Computed values

Task: estimate the DFT-HSE06 result for a (10-10)-oriented hexagonal AuInSc surface (P6_3/mmc) (16.5 Å thick).
Answer: calculated band gap 0.00 eV

Q: What does DFT-PBEsol give for the (100) surface of RbK2NbO4 (I-42m) (11.8 Å film)?
A: The ionization energy is 4.95 eV.

Q: What does DFT-PBEsol give for orthorhombic MnNi3Rh3Ta (Amm2)?
A: The formation energy is -0.29 eV per atom.

Q: What does DFT (LDA) give for neutral selenium on the tin site (Se_Sn) (next to 4 S and 2 Se) in monoclinic S6Se2Sn3V (Cm) (24-site supercell, all Δμ = 0 relative to the elemental phases) (remark: doubtful: it includes the strain energy of another functional's geometry)?
A: The formation energy is 1.57 eV.